First-principles data

We ran PBE on alpha-titanium(II) oxide (No. 12) (remark: doubtful) and found that its electronic DOS in a window of about ±0.2 eV centered on the Fermi energy is 0.292 states/eV per atom.
When a freestanding sheet of SnMoTe₄ is calculated with PBE, the electronic DOS in a window of about ±0.2 eV centered on the Fermi energy is 0.549 states/eV per atom.
We ran PBEsol on hexagonal molybdenum diboride (No. 194) (biaxially strained by +3% in the (112̄0) plane) and found that its electronic DOS in a window of about ±0.2 eV centered on the Fermi energy is 0.217 states/eV per atom, its E_strain is 35.29 meV/atom and its average of the two in-plane principal stresses (tension taken as positive) is 19.79 GPa.
When hcp osmium is calculated with r²SCAN, the electronic DOS in a window of about ±0.2 eV centered on the Fermi energy is 0.565 states/eV per atom and the average electron speed at the Fermi level is 8.266 10⁵ m/s.
When trigonal CuAl₂SnO₆ (No. 164) is calculated with PBE+D3(BJ), the electronic DOS in a window of about ±0.2 eV centered on the Fermi energy is 0.309 states/eV per atom, the near-E_F spin polarization is -90.83 % and the maximum local spin moment is 0.711 μ_B.
We ran PBEsol on hexagonal HfZr (No. 187) (biaxially strained by +1.5% in the (0001) plane) and found that its electronic DOS in a window of about ±0.2 eV centered on the Fermi energy is 0.893 states/eV per atom, its E_strain is 5.519 meV/atom and its average of the two in-plane principal stresses (tension taken as positive) is 2.581 GPa.
We ran LAK on rutile niobium(IV) oxide (No. 136) and found that its electronic DOS in a window of about ±0.2 eV centered on the Fermi energy is 0.483 states/eV per atom.
When trigonal Ba₂TiVS₆ (No. 164) (biaxially strained by -2% in the (0001) plane) is calculated with PBE (remark: doubtful), the electronic DOS in a window of about ±0.2 eV centered on the Fermi energy is 0.346 states/eV per atom and the near-E_F spin polarization is 51.13 %.
We ran PBE on orthorhombic AuAg₃ (No. 65) (strained +1.2% in shear between [010] and [100]) and found that its electronic DOS in a window of about ±0.2 eV centered on the Fermi energy is 0.292 states/eV per atom, its E_strain is 0.245 meV/atom and its τ is 0.429 GPa.
When tetragonal Ce₂Co₂AlAs (No. 99) is calculated with PBE, the electronic DOS in a window of about ±0.2 eV centered on the Fermi energy is 1.584 states/eV per atom, the near-E_F spin polarization is 72.41 % and the maximum local spin moment is 0.603 μ_B.
When orthorhombic HfNbGe₄ (No. 22) (biaxially strained by -3% in the (001) plane) is calculated with PBE+rVV10L, the electronic DOS in a window of about ±0.2 eV centered on the Fermi energy is 0.295 states/eV per atom.
When orthorhombic Pt₂SiGe (No. 26) (+1.5% [100] uniaxial strain, lateral dimensions fixed) is calculated with PBE, the electronic DOS in a window of about ±0.2 eV centered on the Fermi energy is 0.249 states/eV per atom, the E_strain is 2.183 meV/atom and the σ (uniaxial, tension positive) is 3.089 GPa.
We ran rSCAN on δ-ZrH2 (Fm-3m) and found that its electronic DOS in a window of about ±0.2 eV centered on the Fermi energy is 0.444 states/eV per atom and its average electron speed at the Fermi level is 2.672 10⁵ m/s.
We ran optB88-vdW on MoVS4 (P-6m2) (-2.4% biaxial strain in the (0001) plane) and found that its electronic DOS in a window of about ±0.2 eV centered on the Fermi energy is 0.377 states/eV per atom, its near-E_F spin polarization is -20.44 % and its maximum local spin moment is 0.538 μ_B.
When CsCl-type LuAg is calculated with WC, the electronic DOS in a window of about ±0.2 eV centered on the Fermi energy is 0.525 states/eV per atom, the average electron speed at the Fermi level is 6.346 10⁵ m/s, the Hill shear modulus is 38.58 GPa, the Young's modulus E in the Hill approximation is 101.9 GPa, the elastic constant C11 is 128.2 GPa and the elastic constant C12 is 77.48 GPa.
When Hf4TiCN4 (R3m) (-4.5% biaxial strain in the (10-10) plane, other dimensions held) is calculated with PBE, the electronic DOS in a window of about ±0.2 eV centered on the Fermi energy is 0.259 states/eV per atom, the E_strain is 102.2 meV/atom and the average of the two in-plane principal stresses (tension taken as positive) is -35.29 GPa.